DFT results

## bare (100) face of Si0.5Ge0.5 reconstructed into a p(2×2) pattern of tilted dimers, recoil ejection of Si from the surface, kick 50° from the outward normal at a random open azimuth to the Si atom, which has 3 Si-Ge bonds to the surface and lies 0.88 Å below the highest atom, 1.22 nm² cell at 0 K, one trajectory after a recoil of 7.029 eV
r2SCAN molecular dynamics results
net upward shift of the silicon atom 12.16 fs into the trajectory: 0.54 Å
net upward shift of the silicon atom 22.95 fs into the trajectory: 1.03 Å
net upward shift of the silicon atom 34.53 fs into the trajectory: 1.55 Å
net upward shift of the silicon atom 47.98 fs into the trajectory: 2.06 Å
net upward shift of the silicon atom 64.67 fs into the trajectory: 2.54 Å
net upward shift of the silicon atom 87.41 fs into the trajectory: 3.03 Å

## gas-phase ion-pair formation e⁻ + Zn(CH2Ph)Cl → Zn(CH2Ph)⁺ + Cl⁻ + e⁻
r2SCAN-D4//ωB97X-D3(BJ) results
remark: not checked against measurements
thermochemical reaction threshold ΔE(0 K): 7.67 eV

## bare TiN(100), tricarbonyl(2,3-dimethylbutadiene)ruthenium adsorbed on a full inhibitor layer of acetylacetone (enol) (bound by Hacac → C5H7O2* + ½ H2; 3.4 per nm²), 1.78 nm² cell, gas at 10 Pa
transition-state theory on rev-vdW-DF2//r2SCAN+rVV10 results
remark: not checked against measurements; its electronic state is in doubt; with estimated vibrations
log₁₀ of the equilibrium fractional surface coverage of the undissociated molecule at 250 °C, reactions excluded: -11.3

## gas-phase dissociative electron attachment e⁻ + ZrMe2 → ZrMe⁻ + CH3
ωB97M-V//ωB97X-D3(BJ) results
remark: not checked against measurements; a ground state's spin is unsure
thermochemical reaction threshold ΔE(0 K): 2.30 eV